{"formula": "a-InGaZnO4 (low density, 5.53 g/cc)", "case": "O atom (bonded to 1 In, 1 Ga and 2 Zn; to 1 In, 1 Ga and 1 Zn without the defect; 3.50 Å from the defect) at interstitial H (charge +1; as a hydroxyl; nearest metals Zn at 2.5 Å, In at 2.6 Å, Zn at 2.6 Å, Ga at 2.7 Å and Zn at 2.9 Å)", "xc": "r2SCAN", "remark": "such values missed their lab check; a learned potential made the glass; the structure isn't a minimum in HSE06; includes a lasting rearrangement of the glass", "quadrupole coupling C_Q of ¹⁷O [MHz]": -3.13, "field-gradient asymmetry η": 0.89}